{"formula": "the gas-phase dissociative electron attachment e⁻ + BF2(OH2) → BF(OH2) + F⁻", "xc": "PBE0-D3(BJ)//ωB97X-D3(BJ)", "remark": "not checked against measurements; a ligand is only loosely held, with no true bond", "Eth (thermochemical, 0 K) [eV]": 2.02}